TaMo4 [I4/mmm]
functional: r2SCAN
volume: 16.1 Å³/atom